Relaxed structures from a DFT study of these cases:
- an O vacancy with added H near the interface of amorphous SiO2 on amorphous InGaZnO4
- an O vacancy near the interface of amorphous SiO2 on amorphous InGaZnO4

They can include metastable forms and reference structures, such as a clean host or a free molecule. Learned potentials proposed many of the starting structures, and made any amorphous part.

A periodic cell (Ga20HIn20O149Si35Zn20, charge +1), relaxed in r2SCAN:
245
Lattice="11 0 0 0 11 0 0 0 26.3236" pbc="T T T"
O 4.798 10.298 0.003
O 7.623 9.881 0.234
Si 9.302 9.991 0.174
O 6.816 1.865 0.354
O 1.536 7.494 0.382
O 9.737 0.444 0.621
O 4.711 3.675 0.553
Zn 0.526 5.757 0.594
Ga 6.309 0.148 0.726
Zn 8.9 2.108 0.662
O 2.091 10.376 0.737
O 2.199 2.523 0.774
In 5.373 5.732 0.865
O 9.405 5.835 1.111
O 6.642 7.371 1.11
O 10.015 8.856 1.178
H 9.158 4.992 1.599
Ga 0.987 8.963 1.609
Zn 2.996 3.871 2.046
In 8.461 7.518 2.118
In 1.907 0.99 2.215
O 9.061 3.373 2.177
O 1.01 4.819 2.263
O 6.16 10.979 2.508
O 4.252 5.372 2.622
Ga 10.715 3.626 2.974
O 2.018 8.175 2.992
O 0.687 10.362 2.997
O 5.971 2.913 3.185
Zn 5.072 9.515 3.228
O 3.474 10.732 3.23
O 0.431 2.022 3.333
O 3.11 2.451 3.461
Zn 7.826 2.592 3.495
Zn 3.452 6.963 3.58
Ga 5.554 4.599 3.791
O 7.888 8.635 3.788
In 4.941 1.243 3.94
O 7.057 5.672 3.892
Zn 0.653 5.975 4.101
Ga 2.115 9.75 4.106
Zn 7.455 10.432 4.11
O 8.531 0.978 4.329
O 4.973 7.952 4.255
In 10.63 0.59 4.65
O 10.324 4.492 4.598
In 9.943 7.995 4.574
O 2.379 6.084 4.929
Zn 6.763 7.412 4.989
O 5.748 10.603 5.048
Ga 2.546 2.177 5.242
O 1.75 0.516 5.36
O 4.784 4.614 5.453
In 8.367 4.998 5.472
O 10.622 9.701 5.544
O 7.291 3.196 5.598
O 2.67 8.99 5.688
O 4.289 1.908 5.909
O 8.582 7.002 5.94
Zn 4.793 9.144 6.04
O 0.19 6.963 6.127
O 1.883 3.563 6.29
Ga 3.168 4.998 6.278
O 10.223 1.845 6.359
In 8.096 1.43 6.499
Zn 10.886 3.681 6.452
Ga 1.881 7.524 6.528
Ga 5.63 3.509 6.742
O 6.16 7.928 6.947
O 8.173 10.43 7.047
O 9.441 4.793 7.348
In 2 10.479 7.252
O 3.024 6.394 7.447
Zn 10.043 9.787 7.408
Ga 9.972 6.682 7.533
O 6.167 1.791 7.613
O 4.2 10.142 7.633
Ga 4.506 0.959 7.656
O 6.609 4.919 7.653
Ga 7.501 8.884 7.799
O 4.028 3.904 7.899
O 2.72 1.293 8.119
O 1.571 8.61 8.158
O 9.195 8.203 8.303
Zn 10.422 1.644 8.442
Ga 2.402 3.053 8.441
Zn 5.679 6.606 8.401
O 0.26 10.928 8.389
O 8.534 2.243 8.497
Ga 7.962 4.057 8.642
O 0.557 3.285 8.735
O 0.34 6.197 8.8
In 2.287 6.97 9.408
Ga 6.742 1.494 9.467
O 4.353 7.643 9.499
O 6.846 9.274 9.491
O 4.974 0.758 9.694
Ga 10.77 4.706 9.674
Zn 4.815 4.112 9.846
In 4.739 9.63 9.768
O 6.607 3.331 9.923
O 8.94 4.911 9.97
Zn 0.884 9.639 9.958
O 3.105 3.042 10.233
O 6.307 6.175 10.424
O 3.499 5.558 10.575
O 2.813 10.142 10.729
O 10.312 10.39 10.836
O 7.659 0.734 10.855
In 8.369 9.656 10.861
In 3.126 1.143 11.004
O 1.379 8.02 11.078
Ga 7.933 5.882 11.242
O 0.545 4.991 11.328
Ga 4.781 6.751 11.321
O 9.779 2.543 11.418
Zn 2.366 4.279 11.534
O 8.979 7.337 11.65
Ga 10.583 0.925 11.85
In 7.753 2.689 11.832
O 1.274 1.646 11.984
O 4.762 8.539 12.017
O 5.713 2.522 12.341
In 0.142 6.927 12.352
Zn 10.59 3.854 12.624
O 7.597 4.673 12.591
In 2.691 8.957 12.718
O 7.569 9.502 12.78
O 3.606 1.124 13.069
O 4.574 5.755 13.069
O 9.921 0.073 13.411
O 2.191 6.89 13.381
Si 5.114 1.556 13.535
O 2.465 4.191 13.461
Zn 8.516 7.942 13.536
Ga 5.757 9.223 13.514
O 10.241 5.519 13.647
O 5.937 0.153 13.662
Zn 7.913 0.223 13.704
O 10.412 8.415 13.693
O 1.371 10.195 13.739
In 5.953 4.247 13.902
Si 3.121 5.652 13.892
In 1.911 2.061 14.013
O 8.219 2.123 14.005
Si 10.842 9.911 14.141
O 10.858 2.701 14.152
O 6.657 7.785 14.376
O 4.078 9.223 14.495
O 5.097 2.558 14.777
Si 9.462 2.569 14.981
Si 9.758 5.48 15.193
O 8.656 6.677 15.404
O 9.087 4.051 15.536
O 6.353 5.335 15.533
O 3.43 5.667 15.479
Si 7.004 6.765 15.609
O 10.394 10.054 15.706
O 2.099 2.05 15.993
O 0.032 5.716 16.144
Si 4.051 9.697 16.066
O 9.709 1.567 16.222
O 5.393 10.574 16.267
O 2.749 10.545 16.482
O 7.911 10.753 16.457
Si 9.511 0.02 16.65
O 4.41 3.751 17.05
Si 3.604 5.127 17.004
O 6.643 7.452 17.023
Si 2.48 1.019 17.143
O 4.191 8.464 17.091
Si 6.524 0.178 17.225
O 6.331 1.78 17.348
O 2.105 4.957 17.62
Si 0.59 5.519 17.635
Si 4.991 2.53 17.903
Si 5.253 7.518 17.859
O 3.81 1.426 17.998
O 4.466 6.119 17.962
O 1.288 0.931 18.237
O 9.935 10.764 18.179
O 0.58 6.991 18.321
O 10.612 4.537 18.487
O 6.477 10.548 18.721
Si 10.934 0.698 19.054
O 10.084 2.058 19.306
O 5.733 8.087 19.312
O 5.423 3.092 19.373
O 2.627 8.11 19.625
Si 10.374 3.569 19.754
Si 1.19 7.367 19.753
Si 5.891 9.609 19.889
O 3.171 3.968 20.372
O 4.375 9.976 20.354
O 0.281 0.007 20.467
Si 4.754 3.841 20.616
O 1.411 6.009 20.597
O 0.203 8.366 20.56
O 0.693 3.492 20.674
O 9.168 4.129 20.717
O 5.283 5.364 20.831
Si 3.365 8.835 20.879
Si 1.838 4.532 21.058
O 6.773 9.748 21.235
Si 0.641 9.718 21.354
O 2.216 9.592 21.731
O 4.09 7.664 21.763
O 5.028 3.01 21.98
Si 5.059 6.403 22.043
Si 8.874 3.959 22.291
O 6.538 6.946 22.379
O 7.603 3.013 22.554
O 2.021 4.606 22.66
O 6.105 0.807 22.836
O 10.877 9.831 22.76
Si 6.79 10.341 22.759
O 8.962 8.042 22.863
Si 6.151 2.405 22.959
O 10.208 3.445 23.05
O 8.572 5.401 23.072
O 8.365 10.6 23.105
Si 7.889 6.905 23.207
O 4.453 5.548 23.319
Si 9.477 9.488 23.436
O 6.139 9.334 23.826
Si 2.996 5.033 23.852
O 5.801 2.85 24.484
Si 10.619 3.437 24.617
O 2.378 6.341 24.607
O 3.024 3.726 24.832
O 7.611 6.944 24.822
O 0.802 2.38 24.872
O 2.89 9.081 25.005
O 9.724 9.446 25.031
O 3.031 0.937 25.167
O 10.893 4.962 25.217
O 9.21 3.13 25.389
Si 2.316 2.394 25.472
In 8.689 5.244 25.489
Si 2.77 7.555 25.598
In 6.173 8.437 25.64
Si 3.209 10.452 25.852
Si 6.01 3.166 26.052
O 4.303 7.237 26.128
O 6.919 4.525 26.265

A periodic cell (Ga20HIn20O149Si35Zn20, charge +1), relaxed in r2SCAN:
245
Lattice="11 0 0 0 11 0 0 0 26.3236" pbc="T T T"
Si 9.293 10.024 0.131
O 4.728 10.293 0.11
O 7.622 9.911 0.219
O 6.797 1.849 0.308
O 9.772 0.473 0.524
O 4.72 3.684 0.532
O 1.935 7.146 0.481
Zn 8.875 2.112 0.63
Zn 0.476 5.635 0.626
Ga 6.275 0.15 0.71
O 2.18 2.583 0.772
O 1.982 10.453 0.761
In 5.437 5.708 0.854
O 9.611 6.065 1.017
O 6.684 7.352 1.123
O 10.032 8.962 1.199
H 2.189 7.479 1.398
Ga 0.789 9.272 1.731
Zn 2.967 3.944 2.056
In 8.522 7.382 2.131
O 9.049 3.204 2.213
In 1.919 1.119 2.257
O 1.018 4.796 2.325
O 6.192 0.014 2.504
O 4.253 5.425 2.6
O 2.038 8.276 2.775
Ga 10.64 3.648 2.974
O 0.683 10.498 3.12
O 5.97 2.944 3.186
Zn 5.088 9.559 3.183
O 3.484 10.793 3.205
O 0.494 2.119 3.473
O 3.152 2.507 3.466
Zn 7.812 2.565 3.525
Zn 3.456 6.997 3.625
O 7.936 8.61 3.737
Ga 5.543 4.626 3.781
O 7.041 5.706 3.9
In 4.967 1.276 3.956
Zn 0.583 5.985 4.079
Ga 2.163 9.837 4.117
Zn 7.476 10.407 4.068
O 4.967 8.007 4.22
O 8.522 0.954 4.392
O 10.259 4.518 4.607
In 9.959 8.031 4.625
In 10.629 0.652 4.734
O 2.331 6.127 4.894
Zn 6.766 7.451 4.966
O 5.769 10.617 5.035
Ga 2.535 2.222 5.229
O 1.791 0.532 5.382
O 4.758 4.652 5.441
In 8.326 5.023 5.498
O 7.264 3.205 5.611
O 2.659 8.977 5.641
O 10.623 9.743 5.61
O 4.283 1.945 5.913
O 8.562 7.036 5.954
Zn 4.799 9.178 6.031
O 0.166 6.959 6.168
O 1.863 3.599 6.277
Ga 3.136 5.031 6.253
O 10.206 1.886 6.411
Zn 10.864 3.724 6.447
In 8.068 1.435 6.523
Ga 1.846 7.551 6.531
Ga 5.596 3.523 6.734
O 6.14 7.945 6.932
O 8.156 10.449 7.115
In 1.98 10.502 7.268
O 9.416 4.815 7.368
O 2.999 6.417 7.426
Zn 10.023 9.808 7.47
O 6.146 1.805 7.623
O 6.591 4.932 7.649
Ga 9.95 6.694 7.566
O 4.172 10.159 7.616
Ga 4.487 0.976 7.664
Ga 7.481 8.882 7.811
O 4.008 3.934 7.899
O 2.707 1.318 8.125
O 1.561 8.631 8.151
O 9.172 8.21 8.336
Zn 5.656 6.611 8.388
O 0.257 10.956 8.424
Zn 10.405 1.671 8.476
O 8.512 2.254 8.515
Ga 2.393 3.079 8.451
O 0.551 3.309 8.741
Ga 7.937 4.066 8.653
O 0.32 6.218 8.832
In 2.273 6.98 9.405
Ga 6.727 1.5 9.472
O 4.337 7.643 9.485
O 6.818 9.248 9.507
O 4.958 0.754 9.692
Ga 10.754 4.716 9.687
Zn 4.805 4.127 9.849
In 4.722 9.629 9.767
O 6.588 3.337 9.931
O 8.924 4.909 9.983
Zn 0.876 9.652 9.981
O 3.102 3.049 10.241
O 6.287 6.165 10.425
O 3.476 5.568 10.574
O 2.801 10.143 10.725
O 10.291 10.379 10.849
O 7.639 0.725 10.855
In 8.348 9.645 10.866
In 3.113 1.146 11
O 1.37 8.021 11.082
O 0.533 4.984 11.34
Ga 7.912 5.876 11.252
Ga 4.766 6.748 11.322
O 9.766 2.532 11.419
Zn 2.356 4.282 11.54
O 8.961 7.329 11.654
In 7.741 2.676 11.842
Ga 10.569 0.915 11.859
O 1.26 1.639 11.982
O 4.75 8.535 12.012
O 5.7 2.505 12.341
In 0.131 6.918 12.352
Zn 10.578 3.841 12.629
O 7.578 4.661 12.596
In 2.683 8.948 12.722
O 7.561 9.495 12.791
O 3.593 1.107 13.064
O 4.56 5.745 13.065
O 9.91 0.064 13.421
O 2.178 6.882 13.382
Si 5.1 1.54 13.533
O 2.455 4.183 13.466
Zn 8.509 7.931 13.541
Ga 5.75 9.209 13.514
O 10.221 5.508 13.643
O 5.924 0.14 13.668
Zn 7.901 0.209 13.729
O 10.405 8.405 13.691
O 1.362 10.19 13.734
In 5.933 4.235 13.903
Si 3.11 5.644 13.894
In 1.902 2.049 14.013
O 8.21 2.111 14.013
Si 10.836 9.899 14.142
O 10.848 2.686 14.154
O 6.646 7.758 14.364
O 4.072 9.197 14.495
O 5.075 2.545 14.772
Si 9.455 2.554 14.99
Si 9.75 5.467 15.192
O 8.648 6.664 15.405
O 9.085 4.037 15.542
O 6.348 5.315 15.534
O 3.429 5.662 15.478
Si 6.996 6.747 15.604
O 10.396 10.035 15.708
O 2.086 2.031 15.992
O 0.034 5.707 16.13
Si 4.048 9.67 16.066
O 9.704 1.546 16.226
O 5.397 10.534 16.268
O 2.75 10.527 16.468
O 7.911 10.728 16.456
Si 9.512 10.997 16.654
O 4.399 3.732 17.032
Si 3.602 5.113 17.001
O 6.633 7.444 17.012
Si 2.478 0.998 17.137
O 4.176 8.438 17.094
Si 6.523 0.152 17.223
O 6.327 1.755 17.323
O 2.102 4.949 17.613
Si 0.584 5.499 17.623
Si 4.992 2.512 17.881
Si 5.249 7.499 17.858
O 3.812 1.408 17.985
O 4.472 6.095 17.961
O 1.294 0.893 18.233
O 9.939 10.725 18.179
O 0.56 6.966 18.32
O 10.61 4.498 18.454
O 6.472 10.537 18.725
Si 10.941 0.659 19.052
O 10.086 2.016 19.286
O 5.438 3.08 19.342
O 5.736 8.069 19.306
O 2.618 8.063 19.628
Si 10.39 3.527 19.726
Si 1.171 7.337 19.754
Si 5.883 9.59 19.889
O 3.208 4.017 20.34
O 4.36 9.943 20.342
O 0.298 10.978 20.468
O 0.736 3.438 20.608
Si 4.787 3.842 20.587
O 1.369 5.977 20.599
O 0.194 8.346 20.559
O 9.197 4.085 20.695
O 5.364 5.348 20.808
Si 3.365 8.79 20.875
Si 1.845 4.504 21.024
O 6.754 9.725 21.242
Si 0.647 9.688 21.359
O 4.111 7.624 21.748
O 2.219 9.539 21.74
O 5.034 2.986 21.939
Si 5.094 6.369 22.029
Si 8.896 3.925 22.27
O 6.546 6.93 22.429
O 7.61 2.995 22.525
O 2.01 4.541 22.628
O 6.113 0.802 22.82
O 8.969 8.015 22.834
O 10.883 9.809 22.766
Si 6.787 10.333 22.76
Si 6.157 2.401 22.932
O 10.223 3.383 23.024
O 8.621 5.372 23.009
O 8.368 10.572 23.095
Si 7.938 6.841 23.198
O 4.457 5.474 23.259
Si 9.475 9.452 23.418
Si 2.992 5.003 23.797
O 6.12 9.367 23.857
O 5.787 2.856 24.449
O 2.414 6.387 24.467
Si 10.632 3.412 24.592
O 3.004 3.735 24.827
O 7.687 6.893 24.813
O 0.8 2.331 24.857
O 9.696 9.389 25.022
O 2.851 9.059 25.108
O 3.026 0.936 25.211
O 10.983 4.912 25.182
O 9.223 3.149 25.38
Si 2.3 2.401 25.471
Si 2.958 7.484 25.5
In 6.324 8.381 25.608
In 8.776 5.258 25.656
O 4.495 7.171 25.926
Si 3.168 10.46 25.921
Si 6.01 3.166 26.016
O 6.941 4.505 26.241

A periodic cell (Ga20HIn20O149Si35Zn20, charge +3), relaxed in HSE06:
245
Lattice="11 0 0 0 11 0 0 0 26.3236" pbc="T T T"
O 6.867 4.509 0.042
Si 9.279 9.957 0.105
O 7.624 9.771 0.2
O 6.802 1.797 0.3
O 1.542 7.555 0.388
O 9.679 0.411 0.526
O 4.677 3.545 0.481
Ga 6.322 0.081 0.632
Zn 8.86 2.076 0.557
In 5.095 5.61 0.656
Zn 0.343 5.925 0.714
O 2.118 2.576 0.835
O 2.134 10.443 0.773
O 9.409 6.082 1.211
O 6.298 7.27 1.165
O 10.157 8.971 1.223
Ga 1.153 9.012 1.591
H 9.665 8.93 2.089
In 1.923 1.019 2.243
O 8.992 3.113 2.2
Zn 2.753 3.875 2.164
In 7.891 6.795 2.347
O 0.909 4.854 2.405
O 6.221 10.805 2.422
O 4.141 5.258 2.567
Ga 10.575 3.581 2.912
O 1.997 8.146 3.047
O 0.755 10.37 3.041
O 5.966 2.703 3.14
Zn 5.064 9.373 3.106
O 3.54 10.65 3.226
O 8.604 8.565 3.306
O 0.468 2.063 3.385
Zn 7.838 2.34 3.507
O 3.142 2.388 3.504
Zn 3.422 6.883 3.526
Ga 5.453 4.377 3.619
O 6.983 5.467 3.754
Zn 7.552 10.192 3.795
In 4.991 1.068 3.924
O 5.03 7.799 4.132
Ga 2.169 9.743 4.141
Zn 0.752 5.604 4.346
O 8.608 0.692 4.351
In 10.713 0.573 4.644
O 10.215 4.402 4.586
O 5.92 10.404 4.936
O 2.473 6.047 5.049
In 9.69 8.211 5.054
Zn 6.423 7.061 5.181
Ga 2.63 2.119 5.289
O 1.841 0.453 5.389
O 4.869 4.517 5.375
O 7.362 2.906 5.468
In 8.273 4.798 5.542
O 8.29 6.871 5.595
O 2.824 8.939 5.66
O 10.814 9.725 5.682
O 4.399 1.813 5.897
O 0.165 6.894 5.921
Zn 4.866 9.231 6.071
O 1.932 3.548 6.271
O 10.268 1.704 6.403
Zn 10.912 3.524 6.418
Ga 3.335 4.912 6.37
Ga 2.011 7.432 6.413
In 8.153 1.203 6.494
Ga 5.71 3.287 6.605
O 6.113 7.888 7.037
O 8.306 10.221 7.093
O 6.812 4.663 7.346
O 9.56 4.734 7.256
In 2.042 10.38 7.273
O 3.298 6.421 7.459
O 6.223 1.622 7.608
Ga 10.215 6.469 7.557
Zn 10.182 9.667 7.61
O 4.203 10.108 7.704
Ga 4.508 0.919 7.751
O 4.081 3.826 7.869
O 1.473 8.432 7.932
Ga 7.534 8.752 7.9
O 2.717 1.284 8.035
O 9.253 7.952 8.036
Zn 5.199 6.801 8.377
Zn 10.457 1.54 8.501
O 8.57 2.159 8.475
Ga 2.42 3.012 8.484
O 0.387 10.833 8.525
Ga 7.988 3.967 8.601
O 0.524 5.958 8.736
O 0.568 3.177 8.806
In 2.197 7.061 9.43
Ga 6.752 1.512 9.463
O 6.913 9.252 9.566
O 4.953 0.793 9.732
Ga 10.766 4.586 9.745
O 4.165 7.831 9.658
O 8.935 4.992 9.835
O 6.623 3.348 9.858
Zn 4.836 4.167 9.858
In 4.792 9.719 9.965
O 3.121 3.071 10.25
O 6.154 6.166 10.3
Zn 0.884 9.86 10.263
O 3.442 5.622 10.533
O 7.593 0.788 10.89
O 2.812 10.24 10.898
O 10.222 10.608 10.883
O 1.262 8.095 11.042
In 8.322 9.787 11.042
Ga 7.841 5.93 11.106
In 3.121 1.241 11.164
Ga 4.711 6.802 11.346
O 0.494 5.057 11.361
O 9.72 2.676 11.451
Zn 2.337 4.353 11.531
O 8.854 7.385 11.618
In 7.688 2.701 11.893
Ga 10.537 1.089 11.983
O 1.25 1.762 12.061
O 4.793 8.611 12.069
O 5.64 2.545 12.296
In 0.092 7.006 12.373
O 7.506 4.737 12.479
Zn 10.5 3.983 12.694
In 2.712 9.024 12.845
O 7.568 9.597 12.938
O 4.537 5.825 13.055
O 3.564 1.241 13.197
O 2.179 6.97 13.357
O 9.878 0.163 13.479
O 2.433 4.286 13.462
Si 5.104 1.651 13.57
Zn 8.455 7.929 13.555
O 10.336 8.498 13.646
Ga 5.752 9.293 13.606
O 5.898 0.239 13.712
O 10.172 5.64 13.684
O 1.312 10.22 13.738
In 5.961 4.375 13.909
Si 3.098 5.731 13.906
Zn 7.865 0.277 14.018
O 8.198 2.212 14.037
In 1.881 2.221 14.104
O 10.816 2.786 14.168
Si 10.789 9.966 14.161
O 6.611 7.809 14.409
O 4.065 9.281 14.552
O 5.168 2.693 14.765
Si 9.436 2.652 15.025
Si 9.735 5.573 15.251
O 3.426 5.733 15.478
O 8.635 6.767 15.461
O 9.073 4.136 15.567
O 6.37 5.393 15.559
Si 6.984 6.833 15.668
O 10.349 10.081 15.723
O 2.044 2.113 16.064
Si 4.029 9.755 16.134
O 9.702 1.617 16.226
O 0.027 5.793 16.165
O 5.392 10.598 16.311
O 7.885 10.849 16.42
O 2.74 10.624 16.506
Si 9.498 0.074 16.671
O 4.389 3.798 17.036
Si 3.591 5.177 17.011
O 6.605 7.526 17.06
O 4.153 8.516 17.14
Si 2.449 1.078 17.205
Si 6.508 0.225 17.272
O 6.295 1.819 17.374
O 2.091 4.999 17.601
Si 0.582 5.567 17.66
Si 4.969 2.598 17.926
Si 5.22 7.572 17.906
O 3.783 1.5 18.035
O 4.449 6.165 17.965
O 9.895 10.808 18.192
O 1.263 0.934 18.288
O 0.592 7.028 18.35
O 10.597 4.573 18.478
O 6.503 10.574 18.751
Si 10.895 0.726 19.092
O 10.056 2.094 19.3
O 5.715 8.132 19.346
O 5.427 3.193 19.363
Si 10.36 3.603 19.748
O 2.63 8.155 19.658
Si 1.208 7.389 19.785
Si 5.896 9.647 19.931
O 3.179 3.955 20.424
O 4.383 10.027 20.384
O 0.203 0.017 20.499
O 0.697 3.502 20.632
Si 4.767 3.888 20.642
O 1.449 6.017 20.595
O 0.211 8.37 20.591
O 9.186 4.168 20.731
O 5.239 5.425 20.871
Si 3.355 8.899 20.907
Si 1.83 4.529 21.059
O 6.778 9.762 21.278
Si 0.616 9.735 21.373
O 2.196 9.666 21.733
O 4.07 7.734 21.804
O 5.109 3.028 21.963
Si 5.004 6.451 22.089
Si 8.893 3.964 22.301
O 7.69 2.924 22.517
O 6.472 6.96 22.495
O 1.952 4.583 22.667
O 10.847 9.796 22.779
Si 6.774 10.326 22.812
O 6.124 0.804 22.876
Si 6.219 2.401 22.936
O 8.932 7.971 22.906
O 10.243 3.523 23.078
O 8.497 5.359 23.077
O 8.342 10.519 23.227
O 4.348 5.594 23.339
Si 7.856 6.837 23.261
Si 9.47 9.401 23.46
Si 2.878 5.112 23.843
O 6.062 9.359 23.875
O 5.879 2.903 24.445
O 2.22 6.464 24.49
Si 10.586 3.528 24.654
O 0.756 2.456 24.941
O 2.919 3.877 24.922
O 7.579 6.889 24.884
O 2.803 9.178 24.993
O 9.777 9.297 25.058
O 3.003 1.04 25.223
O 10.845 5.019 25.331
O 9.161 3.207 25.388
Si 2.268 2.495 25.523
Si 2.677 7.627 25.499
In 6.142 8.343 25.608
In 8.682 5.286 25.743
Si 3.201 10.53 25.829
Si 6.029 3.125 26.024
O 4.202 7.224 25.978
O 4.764 10.31 26.311

A periodic cell (Ga20HIn20O149Si35Zn20, charge +2, net moment 1 μB), relaxed in HSE06:
245
Lattice="11 0 0 0 11 0 0 0 26.3236" pbc="T T T"
O 6.816 4.625 0.06
Si 9.046 10.009 0.074
O 6.654 1.931 0.407
O 1.647 7.458 0.378
O 9.567 0.414 0.539
O 4.583 3.767 0.493
Zn 8.805 2.11 0.554
Ga 6.17 0.197 0.675
O 2.187 2.55 0.713
Zn 0.353 5.829 0.685
O 2.18 10.444 0.741
In 5.173 5.827 0.817
O 9.43 6.069 1.091
O 6.326 7.567 1.242
O 9.423 8.918 1.28
Ga 1.999 8.786 1.662
H 10.079 9.271 1.895
Zn 3.007 3.906 2.023
In 2.03 1.073 2.147
O 9.043 3.157 2.175
In 8.122 7.103 2.216
O 0.99 4.723 2.284
O 3.526 8.096 2.306
O 6.072 10.704 2.441
Zn 5.239 8.915 2.581
O 4.382 5.288 2.679
Ga 10.7 3.443 2.846
O 0.91 9.331 3.045
O 0.332 1.706 3.139
O 5.965 2.7 3.212
O 3.357 10.843 3.26
Zn 7.833 2.395 3.429
O 3.034 2.521 3.447
Ga 5.663 4.427 3.753
O 7.173 5.567 3.76
Zn 3.838 6.905 3.812
O 8.166 8.488 3.756
Zn 7.449 10.249 3.931
In 4.993 1.014 3.979
Zn 0.833 5.587 4.233
O 8.532 0.815 4.311
Ga 2.125 9.963 4.304
O 5.322 8.044 4.396
O 10.423 4.242 4.55
In 10.12 8.021 4.57
In 10.565 0.656 4.782
O 2.534 6.083 4.919
Ga 2.586 2.171 5.212
Zn 6.964 7.371 5.167
In 8.524 4.838 5.342
O 6.132 10.788 5.26
O 1.685 0.515 5.389
O 4.867 4.539 5.429
O 10.684 9.729 5.544
O 7.329 3.16 5.582
O 2.782 8.947 5.627
O 4.247 1.74 5.847
O 8.746 6.835 5.798
O 0.305 6.874 5.996
Zn 5.055 9.246 6.015
O 1.901 3.564 6.226
Ga 3.266 4.933 6.325
In 7.925 1.265 6.438
O 10.108 1.799 6.428
Ga 1.995 7.48 6.469
Zn 10.927 3.556 6.602
Ga 5.739 3.558 6.769
O 6.332 7.955 7.063
O 9.473 4.734 7.301
In 2.086 10.423 7.335
O 8.316 10.459 7.336
O 3.114 6.373 7.434
Ga 10.063 6.576 7.439
Zn 10.169 9.709 7.457
Ga 4.517 0.964 7.645
O 6.134 1.848 7.598
O 4.261 10.134 7.603
O 6.634 4.935 7.698
O 4.019 3.849 7.868
O 1.574 8.538 8.036
Ga 7.627 8.886 7.978
O 2.737 1.274 8.095
O 9.307 8.085 8.197
O 0.342 10.887 8.449
Zn 10.312 1.526 8.498
O 8.469 2.214 8.502
Ga 2.405 3.009 8.481
Zn 5.742 6.661 8.475
O 0.546 3.222 8.72
Ga 7.98 4.042 8.654
O 0.435 6.091 8.693
In 2.301 6.992 9.377
Ga 6.757 1.54 9.47
O 4.346 7.692 9.527
O 6.913 9.227 9.641
O 5.002 0.75 9.669
Ga 10.794 4.688 9.663
In 4.788 9.652 9.816
O 6.605 3.357 9.94
Zn 4.817 4.116 9.858
O 8.966 4.947 9.932
Zn 0.873 9.718 10.094
O 3.106 3.032 10.247
O 6.309 6.206 10.445
O 3.515 5.574 10.552
O 2.833 10.175 10.756
O 7.613 0.786 10.894
O 10.276 10.507 10.865
O 1.36 8.032 11.038
In 8.343 9.797 11.031
In 3.129 1.161 11.078
Ga 7.945 5.881 11.239
O 0.544 5.015 11.312
Ga 4.778 6.772 11.339
O 9.756 2.576 11.454
Zn 2.371 4.321 11.532
O 8.977 7.324 11.693
In 7.734 2.676 11.901
Ga 10.582 0.994 11.952
O 1.283 1.685 12.033
O 4.762 8.56 12.046
In 0.123 6.958 12.345
O 5.688 2.546 12.353
Zn 10.571 3.901 12.634
O 7.582 4.675 12.582
In 2.701 8.96 12.759
O 7.586 9.534 12.922
O 3.592 1.174 13.119
O 4.561 5.772 13.07
O 2.191 6.912 13.356
O 9.908 0.085 13.459
O 2.459 4.228 13.461
Si 5.111 1.589 13.56
Zn 8.508 7.915 13.578
Ga 5.748 9.239 13.562
O 5.918 0.183 13.67
O 10.245 5.55 13.654
O 10.408 8.429 13.695
O 1.356 10.183 13.728
In 5.948 4.284 13.911
Si 3.114 5.682 13.9
Zn 7.886 0.221 13.97
O 8.224 2.139 14.047
In 1.919 2.143 14.06
O 10.852 2.723 14.148
Si 10.835 9.914 14.162
O 6.61 7.773 14.401
O 4.061 9.247 14.515
O 5.111 2.602 14.787
Si 9.474 2.597 15.003
Si 9.758 5.509 15.198
O 8.638 6.693 15.39
O 9.105 4.078 15.549
O 3.412 5.696 15.483
O 6.358 5.333 15.55
Si 6.988 6.768 15.631
O 10.378 10.054 15.725
O 2.048 2.043 16.03
O 0.024 5.77 16.141
Si 4.038 9.725 16.085
O 9.737 1.585 16.228
O 5.378 10.613 16.246
O 7.892 10.833 16.393
O 2.735 10.557 16.509
Si 9.507 0.044 16.655
Si 3.573 5.165 17.017
O 6.648 7.449 17.048
O 4.354 3.776 17.068
O 4.214 8.497 17.099
Si 6.499 0.224 17.208
Si 2.441 1.022 17.182
O 6.288 1.816 17.347
O 2.071 5.02 17.623
Si 0.551 5.564 17.64
Si 4.948 2.558 17.916
Si 5.256 7.539 17.874
O 3.775 1.448 18.016
O 4.449 6.153 17.958
O 9.881 10.78 18.188
O 1.251 0.905 18.273
O 0.516 7.032 18.324
O 10.563 4.565 18.456
O 6.464 10.562 18.679
Si 10.879 0.709 19.076
O 10.034 2.077 19.282
O 5.73 8.121 19.319
O 5.397 3.11 19.379
O 2.567 8.166 19.607
Si 10.32 3.592 19.721
Si 1.147 7.397 19.749
Si 5.868 9.653 19.868
O 4.347 10.004 20.33
O 3.146 3.966 20.371
O 0.186 0.013 20.495
O 1.403 6.02 20.545
O 0.66 3.498 20.601
Si 4.728 3.862 20.619
O 0.164 8.369 20.587
O 9.141 4.165 20.703
O 5.239 5.393 20.804
Si 3.317 8.881 20.855
Si 1.793 4.535 21.002
O 6.762 9.864 21.191
Si 0.584 9.728 21.372
O 4.035 7.698 21.725
O 2.17 9.639 21.715
O 5.013 3.047 21.987
Si 4.987 6.428 22.011
Si 8.838 3.998 22.277
O 6.452 6.946 22.418
O 7.589 3.022 22.514
O 1.907 4.593 22.605
Si 6.739 10.39 22.733
O 10.819 9.797 22.786
O 6.091 0.865 22.893
O 8.877 8.015 22.874
Si 6.142 2.463 22.968
O 10.172 3.498 23.04
O 8.497 5.406 23.074
O 4.332 5.562 23.249
Si 7.81 6.877 23.232
O 8.306 10.569 23.156
Si 9.413 9.442 23.445
O 5.987 9.363 23.698
Si 2.88 5.059 23.769
O 5.821 2.965 24.489
O 2.239 6.394 24.465
Si 10.519 3.512 24.615
O 2.914 3.772 24.775
O 7.506 6.944 24.85
O 0.673 2.425 24.904
O 2.777 9.129 24.951
O 2.894 0.982 25.054
O 9.634 9.345 25.053
O 10.82 4.995 25.263
Si 2.21 2.446 25.407
O 9.086 3.213 25.354
Si 2.731 7.563 25.438
In 6.073 8.467 25.486
In 8.647 5.309 25.668
Si 3.152 10.524 25.726
O 4.296 7.223 25.832
Si 5.929 3.264 26.067
O 4.714 10.371 26.196
O 7.396 9.991 26.29
